crystal  space group  method  softest optical mode frequency at q = 0 (negative if unstable) [cm^-1]
AlB2-type VB2  P6/mmm  PBEsol  487.4